Calculated properties

With r²SCAN, we obtain for Ti6IrBi2 [P-62m] an electric field gradient Vzz at Bi of 13.5 ×10²¹ V/m², an electric field gradient asymmetry η at the bismuth nucleus of 0.27, a Bi NQCC (absolute value) of 137 MHz and a maximum bismuth nuclear quadrupole resonance (NQR) frequency of 22.8 MHz. With r²SCAN+U+rVV10, we obtain for K2LiCu2Cl6 [C2/m] an electric field gradient Vzz at K of -0.65 ×10²¹ V/m², an electric field gradient asymmetry η at the potassium nucleus of 0.30, a K NQCC (absolute value) of 0.953 MHz, a maximum potassium nuclear quadrupole resonance (NQR) frequency of 0.484 MHz, an electric field gradient Vzz at Li of 0.07 ×10²¹ V/m² and an electric field gradient asymmetry η at the lithium nucleus of 0.06. With r²SCAN, we obtain for Y2HfRh5B2 [P4/mbm] an electric field gradient Vzz at Y of 7.46 ×10²¹ V/m², an electric field gradient asymmetry η at the yttrium nucleus of 0.20, an electric field gradient Vzz at Hf of 1.33 ×10²¹ V/m², an electric field gradient asymmetry η at the hafnium nucleus of 0.00, a Hf NQCC (absolute value) of 108 MHz and a maximum hafnium nuclear quadrupole resonance (NQR) frequency of 23.2 MHz. With r²SCAN, we obtain for Y4Mg3Bi [R-3m] an electric field gradient Vzz at Bi of -6.26 ×10²¹ V/m², an electric field gradient asymmetry η at the bismuth nucleus of 0.00, a Bi NQCC (absolute value) of 63.9 MHz and a maximum bismuth nuclear quadrupole resonance (NQR) frequency of 10.7 MHz. With r²SCAN, we obtain for Mg3Rh3Si8 [F-43m] an electric field gradient Vzz at Rh of -1.93 ×10²¹ V/m² and an electric field gradient asymmetry η at the rhodium nucleus of 0.30. With r²SCAN+rVV10, we obtain for C10H15Cl2N3Zn [P-1] an electric field gradient Vzz at Zn of 3.43 ×10²¹ V/m², an electric field gradient asymmetry η at the zinc nucleus of 0.37, a Zn NQCC (absolute value) of 10.1 MHz and a maximum zinc nuclear quadrupole resonance (NQR) frequency of 2.96 MHz. With r²SCAN, we obtain for LaNiCN [P4/nmm] an electric field gradient Vzz at La of 0.12 ×10²¹ V/m², an electric field gradient asymmetry η at the lanthanum nucleus of 0.00, a La NQCC (absolute value) of 0.579 MHz, a maximum lanthanum nuclear quadrupole resonance (NQR) frequency of 0.124 MHz, an electric field gradient Vzz at Ni of -2.47 ×10²¹ V/m² and an electric field gradient asymmetry η at the nickel nucleus of 0.00. With r²SCAN, we obtain for Gd2SCl4 [C2/c] an electric field gradient Vzz at Gd of 10.2 ×10²¹ V/m², an electric field gradient asymmetry η at the gadolinium nucleus of 0.82, a Gd NQCC (absolute value) of 314 MHz, a maximum gadolinium nuclear quadrupole resonance (NQR) frequency of 173 MHz, an electric field gradient Vzz at S of 1.74 ×10²¹ V/m² and an electric field gradient asymmetry η at the sulfur nucleus of 0.24. With r²SCAN+rVV10, we obtain for Sn6Te3Se2S [C2/m] an electric field gradient Vzz at Se of -5.04 ×10²¹ V/m², an electric field gradient asymmetry η at the selenium nucleus of 0.01, an electric field gradient Vzz at S of -1.49 ×10²¹ V/m², an electric field gradient asymmetry η at the sulfur nucleus of 0.07, a S NQCC (absolute value) of 2.51 MHz and a maximum sulfur nuclear quadrupole resonance (NQR) frequency of 1.25 MHz. With r²SCAN, we obtain for La4Zn2InAl [R-3m] an electric field gradient Vzz at Zn of -0.11 ×10²¹ V/m², an electric field gradient asymmetry η at the zinc nucleus of 0.00, a Zn NQCC (absolute value) of 0.313 MHz, a maximum zinc nuclear quadrupole resonance (NQR) frequency of 0.094 MHz, an electric field gradient Vzz at In of 0.84 ×10²¹ V/m² and an electric field gradient asymmetry η at the indium nucleus of 0.00. Calculations on CoPd2Al3 [P4/mmm] with r²SCAN yield an electric field gradient Vzz at Pd of -0.33 ×10²¹ V/m², an electric field gradient asymmetry η at the palladium nucleus of 0.00, a Pd NQCC (absolute value) of 5.29 MHz and a maximum palladium nuclear quadrupole resonance (NQR) frequency of 1.59 MHz. Calculations on trirutile cobalt antimonate with r²SCAN+U yield an electric field gradient Vzz at Co of -11.4 ×10²¹ V/m², an electric field gradient asymmetry η at the cobalt nucleus of 0.05, a Co NQCC (absolute value) of 116 MHz, a maximum cobalt nuclear quadrupole resonance (NQR) frequency of 24.8 MHz, an electric field gradient Vzz at Sb of -4.03 ×10²¹ V/m² and an electric field gradient asymmetry η at the antimony nucleus of 0.42. With r²SCAN, we obtain for LaPdPtGe2 [P4/nmm] an electric field gradient Vzz at La of 3.81 ×10²¹ V/m², an electric field gradient asymmetry η at the lanthanum nucleus of 0.00, a La NQCC (absolute value) of 19.0 MHz, a maximum lanthanum nuclear quadrupole resonance (NQR) frequency of 4.06 MHz, an electric field gradient Vzz at Pd of 2.72 ×10²¹ V/m² and an electric field gradient asymmetry η at the palladium nucleus of 0.00. With r²SCAN+U, we obtain for Sr2MnScO6 [Fm-3m] an electric field gradient Vzz at Sr of 0.00 ×10²¹ V/m², an electric field gradient Vzz at Mn of 0.00 ×10²¹ V/m², an electric field gradient Vzz at Sc of 0.00 ×10²¹ V/m², an electric field gradient Vzz at O of 2.86 ×10²¹ V/m², an electric field gradient asymmetry η at the oxygen nucleus of 0.00 and an O NQCC (absolute value) of 1.77 MHz. Calculations on YSc2MgPt4 [R-3m] with r²SCAN yield an electric field gradient Vzz at Y of -2.07 ×10²¹ V/m², an electric field gradient asymmetry η at the yttrium nucleus of 0.00, an electric field gradient Vzz at Sc of 2.98 ×10²¹ V/m², an electric field gradient asymmetry η at the scandium nucleus of 0.00, a Sc NQCC (absolute value) of 15.8 MHz and a maximum scandium nuclear quadrupole resonance (NQR) frequency of 3.39 MHz. Calculations on C13H11NO5S [P-1] with r²SCAN+rVV10 yield an electric field gradient Vzz at N of 11.5 ×10²¹ V/m², an electric field gradient asymmetry η at the nitrogen nucleus of 0.89, a N NQCC (absolute value) of 5.66 MHz, a maximum nitrogen nuclear quadrupole resonance (NQR) frequency of 5.50 MHz, an electric field gradient Vzz at S of -19.8 ×10²¹ V/m² and an electric field gradient asymmetry η at the sulfur nucleus of 0.97. Calculations on lead palladium oxide (PbPdO2) [Imma] with r²SCAN yield an electric field gradient Vzz at Pb of -24.3 ×10²¹ V/m², an electric field gradient asymmetry η at the lead nucleus of 0.65, an electric field gradient Vzz at O of 6.20 ×10²¹ V/m², an electric field gradient asymmetry η at the oxygen nucleus of 0.87, an O NQCC (absolute value) of 3.84 MHz and a maximum oxygen nuclear quadrupole resonance (NQR) frequency of 1.04 MHz. Calculations on C10H9NO2Se [P-1] with r²SCAN+rVV10 yield an electric field gradient Vzz at N of -7.57 ×10²¹ V/m², an electric field gradient asymmetry η at the nitrogen nucleus of 0.35, a N NQCC (absolute value) of 3.74 MHz, a maximum nitrogen nuclear quadrupole resonance (NQR) frequency of 3.14 MHz, an electric field gradient Vzz at Se of -67.9 ×10²¹ V/m² and an electric field gradient asymmetry η at the selenium nucleus of 0.82. With r²SCAN, we obtain for Cu3(AsF6)F6 [Im-3m] an electric field gradient Vzz at Cu of -10.5 ×10²¹ V/m², an electric field gradient asymmetry η at the copper nucleus of 0.00, a Cu NQCC (absolute value) of 55.7 MHz, a maximum copper nuclear quadrupole resonance (NQR) frequency of 27.9 MHz and an electric field gradient Vzz at As of 0.00 ×10²¹ V/m². Calculations on La5Al2 [Ibam] with r²SCAN yield an electric field gradient Vzz at Al of 0.38 ×10²¹ V/m², an electric field gradient asymmetry η at the aluminum nucleus of 0.19, an Al NQCC (absolute value) of 1.35 MHz and a maximum aluminum nuclear quadrupole resonance (NQR) frequency of 0.401 MHz. With r²SCAN+rVV10, we obtain for C8H9F8N4NiP [P4/nmm] an electric field gradient Vzz at P of -0.98 ×10²¹ V/m², an electric field gradient asymmetry η at the phosphorus nucleus of 0.00, an electric field gradient Vzz at N of -7.35 ×10²¹ V/m², an electric field gradient asymmetry η at the nitrogen nucleus of 0.43, a N NQCC (absolute value) of 3.63 MHz and a maximum nitrogen nuclear quadrupole resonance (NQR) frequency of 3.12 MHz. Calculations on SrGe7P12 [R-3] with r²SCAN yield an electric field gradient Vzz at Sr of -2.74 ×10²¹ V/m², an electric field gradient asymmetry η at the strontium nucleus of 0.00, a Sr NQCC (absolute value) of 20.2 MHz and a maximum strontium nuclear quadrupole resonance (NQR) frequency of 3.37 MHz. Calculations on Rb2Cu2MnCl6 [C2/m] with r²SCAN+U+rVV10 yield an electric field gradient Vzz at Rb of 0.36 ×10²¹ V/m², an electric field gradient asymmetry η at the rubidium nucleus of 0.92, a Rb NQCC (absolute value) of 1.15 MHz, a maximum rubidium nuclear quadrupole resonance (NQR) frequency of 0.651 MHz, an electric field gradient Vzz at Cu of 12.0 ×10²¹ V/m² and an electric field gradient asymmetry η at the copper nucleus of 0.00. Calculations on C5H6AgNO3 [P21/c] with r²SCAN+rVV10 yield an electric field gradient Vzz at Ag of -12.4 ×10²¹ V/m², an electric field gradient asymmetry η at the silver nucleus of 0.82, an electric field gradient Vzz at N of -7.22 ×10²¹ V/m², an electric field gradient asymmetry η at the nitrogen nucleus of 0.27, a N NQCC (absolute value) of 3.57 MHz and a maximum nitrogen nuclear quadrupole resonance (NQR) frequency of 2.92 MHz. Calculations on LiTaH4 [P4/mmm] with r²SCAN yield an electric field gradient Vzz at Li of -0.06 ×10²¹ V/m², an electric field gradient asymmetry η at the lithium nucleus of 0.00, a Li NQCC (absolute value) of 0.055 MHz, a maximum lithium nuclear quadrupole resonance (NQR) frequency of 0.028 MHz, an electric field gradient Vzz at Ta of 7.05 ×10²¹ V/m² and an electric field gradient asymmetry η at the tantalum nucleus of 0.00. Calculations on NbWMo [P3m1] with r²SCAN yield an electric field gradient Vzz at Mo of 0.00 ×10²¹ V/m². Calculations on Y2Co2Zn [C2/c] with r²SCAN yield an electric field gradient Vzz at Y of 5.79 ×10²¹ V/m², an electric field gradient asymmetry η at the yttrium nucleus of 0.85, an electric field gradient Vzz at Co of -1.34 ×10²¹ V/m², an electric field gradient asymmetry η at the cobalt nucleus of 0.03, a Co NQCC (absolute value) of 13.6 MHz and a maximum cobalt nuclear quadrupole resonance (NQR) frequency of 2.91 MHz. Calculations on Pt2CuGe [Cmcm] with r²SCAN yield an electric field gradient Vzz at Cu of 1.16 ×10²¹ V/m², an electric field gradient asymmetry η at the copper nucleus of 0.78, a Cu NQCC (absolute value) of 6.15 MHz, a maximum copper nuclear quadrupole resonance (NQR) frequency of 3.37 MHz, an electric field gradient Vzz at Ge of -5.22 ×10²¹ V/m² and an electric field gradient asymmetry η at the germanium nucleus of 0.25. Calculations on La2MgRh4Ga3 [P-4m2] with r²SCAN yield an electric field gradient Vzz at La of -1.79 ×10²¹ V/m², an electric field gradient asymmetry η at the lanthanum nucleus of 0.36, a La NQCC (absolute value) of 8.92 MHz, a maximum lanthanum nuclear quadrupole resonance (NQR) frequency of 1.89 MHz, an electric field gradient Vzz at Mg of 0.37 ×10²¹ V/m² and an electric field gradient asymmetry η at the magnesium nucleus of 0.00. Calculations on CrRu5Al4 [P4/mmm] with r²SCAN yield an electric field gradient Vzz at Cr of -2.50 ×10²¹ V/m², an electric field gradient asymmetry η at the chromium nucleus of 0.00, a Cr NQCC (absolute value) of 9.08 MHz and a maximum chromium nuclear quadrupole resonance (NQR) frequency of 4.54 MHz. With r²SCAN+rVV10, we obtain for Cs2LiAcBr6 [P21/c] an electric field gradient Vzz at Cs of 2.58 ×10²¹ V/m², an electric field gradient asymmetry η at the cesium nucleus of 0.54, a Cs NQCC (absolute value) of 0.214 MHz, a maximum cesium nuclear quadrupole resonance (NQR) frequency of 0.044 MHz, an electric field gradient Vzz at Li of 0.006 ×10²¹ V/m² and an electric field gradient asymmetry η at the lithium nucleus of 0.26. Calculations on Sc3Rh2PtGa3 [P-62m] with r²SCAN yield an electric field gradient Vzz at Ga of 3.30 ×10²¹ V/m², an electric field gradient asymmetry η at the gallium nucleus of 0.12, a Ga NQCC (absolute value) of 13.6 MHz and a maximum gallium nuclear quadrupole resonance (NQR) frequency of 6.83 MHz.